[GGA-PBEsol] MnP-type RhGe, (100) slab, d_slab = 11.3 Å: density of states within about 0.2 eV of the Fermi level = 0.599 states/eV per atom
[DFT-LDA] HfTiN in Pmn21, (100) surface, 6.2 Å film: density of states within about 0.2 eV of the Fermi level = 0.949 states/eV per atom
[GGA-PBE] Sn₂Pb₂Pd in P2/c, No. 13, (100) slab, d_slab = 12.0 Å (remark: doubtful): density of states within about 0.2 eV of the Fermi level = 0.474 states/eV per atom
[GGA-PBE] ZnCu₃ in Pmmm, No. 47: density of states within about 0.2 eV of the Fermi level = 0.297 states/eV per atom
[GGA-PBEsol] MoNi, (101) film, about 11 Å thick ({111} on the underlying cubic axes): density of states within about 0.2 eV of the Fermi level = 1.000 states/eV per atom
[GGA-PBE] TaW3 in Fm-3m, (110) surface, 4.5 Å film (remark: doubtful): density of states within about 0.2 eV of the Fermi level = 0.914 states/eV per atom
[GGA-PBE] MoW₂Si₆ in C2/m, No. 12, (100) slab, d_slab = 17.6 Å: density of states within about 0.2 eV of the Fermi level = 0.242 states/eV per atom
[GGA-PBE] TaWGeSi3 in Amm2, (010) surface, 9.2 Å film: density of states within about 0.2 eV of the Fermi level = 0.565 states/eV per atom
[PBEsol+D3(BJ)] Bi₂Ca in Cmcm, No. 63 (remark: doubtful): density of states within about 0.2 eV of the Fermi level = 0.397 states/eV per atom
[GGA-PBEsol] D0c AlPt₃, (101) slab, d_slab = 6.7 Å: density of states within about 0.2 eV of the Fermi level = 0.761 states/eV per atom
[GGA-PBEsol] ordered Hf₀.₅Zr₀.₅C in R3̄m, No. 166, (112̄0) slab, d_slab = 4.9 Å: density of states within about 0.2 eV of the Fermi level = 0.479 states/eV per atom
[PW91] Al₂CuAg₂ in Immm, No. 71, (001) slab, d_slab = 13.6 Å (remark: doubtful): density of states within about 0.2 eV of the Fermi level = 0.488 states/eV per atom
[GGA-PBEsol] MnCo in P-6m2, (11-20) surface, 4.9 Å film (remark: doubtful): density of states within about 0.2 eV of the Fermi level = 1.759 states/eV per atom, spin polarisation near the Fermi level = -17.34 %, largest spin moment on one atom = 3.097 μB
[GGA-PBE] TaWMo in Fmm2, (010) surface, 4.6 Å film: density of states within about 0.2 eV of the Fermi level = 1.193 states/eV per atom
[r2SCAN meta-GGA] NbTaHfC₃ in Imm2, No. 44, (010) slab, d_slab = 4.5 Å: density of states within about 0.2 eV of the Fermi level = 0.374 states/eV per atom
[PBE+D3] CuSe in P4/nmm: density of states within about 0.2 eV of the Fermi level = 0.682 states/eV per atom, mean Fermi velocity = 4.739 10⁵ m/s
[GGA-PBEsol] AgCu2Sn in Cmcm, (001) surface, 4.4 Å film: density of states within about 0.2 eV of the Fermi level = 0.515 states/eV per atom
[GGA-PBE] marcasite-type CuSe₂, (010) slab, d_slab = 6.1 Å: density of states within about 0.2 eV of the Fermi level = 0.512 states/eV per atom
[rev-vdW-DF2] ordered NbAs₁.₅P₀.₅, thin film exposing the (010) face, ~8 Å thick, indexed on the ordered crystal's axes, outermost As replaced by Bi: density of states within about 0.2 eV of the Fermi level = 0.510 states/eV per atom
[GGA-PBE] ScMg₃ in Pm3̄m, No. 221: density of states within about 0.2 eV of the Fermi level = 0.921 states/eV per atom, mean Fermi velocity = 4.302 10⁵ m/s
[DFT-LDA] 1T-TaS₂ in P3̄m1, No. 164: density of states within about 0.2 eV of the Fermi level = 0.525 states/eV per atom, mean Fermi velocity = 5.111 10⁵ m/s
[GGA-PBEsol] ZrSi2-type HfGe₂, (001) slab, d_slab = 9.4 Å: density of states within about 0.2 eV of the Fermi level = 0.345 states/eV per atom
[r2SCAN meta-GGA] VNb₂ScB₄ in Amm2, No. 38, (010) slab, d_slab = 8.3 Å: density of states within about 0.2 eV of the Fermi level = 0.631 states/eV per atom
[GGA-PBE] Fe₂Si in P3̄m1, No. 164: density of states within about 0.2 eV of the Fermi level = 0.577 states/eV per atom, spin polarisation near the Fermi level = 53.71 %, largest spin moment on one atom = 2.560 μB
[DFT-LDA] β-Sn, (001) slab, d_slab = 4.0 Å (remark: doubtful): density of states within about 0.2 eV of the Fermi level = 0.657 states/eV per atom
[DFT-LDA] Mn₂SbPSe₆ in R3, No. 146: density of states within about 0.2 eV of the Fermi level = 0.513 states/eV per atom, spin polarisation near the Fermi level = 36.30 %, largest spin moment on one atom = 3.740 μB
[r²SCAN+SOC] ZrC, (110) film, about 8 Å thick, with Hf for the outermost Zr: density of states within about 0.2 eV of the Fermi level = 0.408 states/eV per atom
[GGA-PBEsol] Rh₃Te₄ in C2/m, No. 12, (001) slab, d_slab = 17.8 Å: density of states within about 0.2 eV of the Fermi level = 0.686 states/eV per atom
[GGA-PBE] Co₂MnGe in Fm3̄m, No. 225, (110) slab, d_slab = 6.0 Å: density of states within about 0.2 eV of the Fermi level = 0.866 states/eV per atom, spin polarisation near the Fermi level = 7.28 %, largest spin moment on one atom = 3.307 μB
[GGA-PBE] ordered Hf₀.₅Ti₁.₅N in Amm2, No. 38, (010) slab, d_slab = 10.4 Å: density of states within about 0.2 eV of the Fermi level = 0.733 states/eV per atom
[r2SCAN meta-GGA] Re in P6₃/mmc, No. 194, (0001) slab, d_slab = 11.2 Å: density of states within about 0.2 eV of the Fermi level = 0.526 states/eV per atom
[DFT-LDA] Mg₂Au₃ in P3̄m1, No. 164, (0001) slab, d_slab = 16.8 Å (remark: doubtful): density of states within about 0.2 eV of the Fermi level = 0.348 states/eV per atom